Calculated properties

the aqueous reaction HOCl + SiH2(OH)(GeH3) → HCl + SiH2(OH)(OGeH3), undissociated molecules at 1 mol/L in pure water, no explicit solvent / LC-ωPBE-D3(BJ)/SMD//B3LYP-D4 (remark: checked against only a few measurements) / Gibbs free energy of reaction at 25 °C: -373.4 kJ mol⁻¹
second intermediate in the aqueous cleavage of the Si-N bond of Si(NH2)(OH)2-N(SiH3)2 (a cluster model of silicon nitride) by HO2⁻ (keeping its O-O bond), 3 further explicit waters, etchant at 1 mol/L, associative path; at this point: adduct / B3LYP-D4/C-PCM / length of the Si–N bond to the leaving group: 1.834 Å
Ge(111) with one F bonded to every outermost Ge atom, etch step (*Ge)3GeF + MeOH(g) → (*Ge)3Ge(OCH3) + HF(g) (MeOH replacing F), surface area of 1.25 nm² per cell / r2SCAN+rVV10 / ΔE_ZPE for the barrier measured from the adsorbed state: -0.03 eV / ΔZPE‡ (separated reactants → TS): 0.05 eV / zero-point energy correction to the pre-reaction adsorption energy: 0.08 eV / zero-point correction to ΔEr, non-interacting reactants to non-interacting products: -0.06 eV
an extra Cr atom in hydrogenated amorphous silicon carbonitride (SiCN:H) with 39% H, charge +1, Fermi level at mid-gap, mean over cells' lowest sites / PBEsol on r2SCAN geometries (remark: not checked against measurements; the glass is a bond-switching model) / E_sol (ref. bulk Cr): 3.00 eV / solution energy relative to an isolated Cr atom: -1.74 eV
4H-SiC [P63mc], Sc on C's site, 4H polytype, hexagonal (h) C site, charge +1, Sc relaxed off the site, like an interstitial beside a vacancy / HSE06 (partly with r2SCAN force constants) + T-matrix (remark: not checked against measurements; the defect's scattering is probably a little low; a charged defect's resonance can depend on the cell's size; from a small supercell, whose images affect the defect strongly) / first (lowest) phonon-scattering resonance frequency, from phase shifts, whether sharp or broad: 6.1 THz
AlN (aluminum nitride), Zn-vacancy pair (Zn_{Al}–v_{Al}), total magnetic moment 3 μB for q = +1 and 2 μB for q = 0 / r²SCAN (remark: the same atoms are lower as another defect; the spin is unsure; may be a broken-symmetry spin state; from an extrapolated curve; such values missed their lab check) / reorganization energy in charge state +1, from the optimized geometry of charge state 0: 0.41 eV / dimensionless Huang–Rhys coupling constant S for the defect relaxing in charge state +1 from its charge 0 geometry: 6.9
elementary step IrCl(CO)3* → IrCl(CO)2* + CO* on IrAl(110) (Al/Ir termination) precovered with 5.9 Cl per nm², in-plane cell area 1.02 nm² / harmonic transition-state theory on rev-vdW-DF2 (remark: this method missed its lab check on clean surfaces' barriers; the surface itself rearranges; the layer rearranges into a higher form than its reference, and a lower one may exist; may be too fast, as any rise to the separated fragments isn't counted; further bonds break past the saddle) / log₁₀ of the reaction probability per gas-surface collision at 300 °C, without blocking by the layer: 0.0
Mn interstitial within a freestanding 2H-MoSe2 monolayer / rev-vdW-DF2 (remark: the same atoms are lower as another defect; such values missed their lab check) / E(+/0) - E_VBM: 0.46 eV / E_CBM - E(+/0): 1.03 eV / Fermi-level position of the +1/0 charge-state transition, with the vacuum level as zero: -5.07 eV
heavily Si-doped GaAlAs2 (P-4m2) with 3.12% substitution on the Ga sublattice (3.4×10²⁰ cm⁻³), non-SOC calculation, ordered alloy host at its undoped r2SCAN lattice constants, periodic neutral impurity array / LAK on r2SCAN geometries (remark: the same calculation in HSE06 missed its lab check; the band is ill-defined at some k-points; the sampled k-points may miss some valleys) / Fermi level position above the VBM: 2.057 eV / blue shift of the absorption edge: 0.115 eV / optical effective mass of the conduction electrons: 0.317 m_0 / plasma energy Ep without background dielectric screening: 1.22 eV
reaction Hf(CH3)2Cp2(g) + 1/3 Si3H8(g) → HfSi(s) + 2 CpH(g) + 1/2 C2H4(g) + 1/3 H2(g) + CH4(g) / RPBE//rev-vdW-DF2 (remark: this method missed its lab check, putting depositions too far uphill) / reaction energy without zero-point or thermal corrections: -0.10 eV / free energy of reaction, ΔGr, at 200 °C and a partial pressure of 1 bar for each gas: -1.61 eV / free energy of reaction, ΔGr, at 300 °C and a partial pressure of 1 bar for each gas: -1.93 eV / free energy of reaction, ΔGr, at 400 °C and a partial pressure of 1 bar for each gas: -2.24 eV
alpha-quartz germanium dioxide [P3121], F-Y pair (F_{O}–Y_{Ge}), charge +1, spin 1/2, about C1 symmetry, nucleus: Ge with 4 O at 1.71 to 1.77 Å, 4.03 Å from the atom with the most spin / HSE (remark: the isotropic part lacks core polarization) / germanium-73 hyperfine tensor eigenvalue closest to zero: 0.74 MHz / ⁷³Ge A-tensor principal component (second largest in magnitude): 0.88 MHz / ⁷³Ge principal hyperfine coupling constant (largest in magnitude): 0.95 MHz
CH3CH2O adsorbed on Rh(111) precovered with 1.9 (EtCp) per nm², 1.57 nm² cell / rev-vdW-DF2 (remark: this method missed its lab check on clean surfaces) / formation energy taking CH4(g), H2O(g) and H2(g) as reference states: 1.42 eV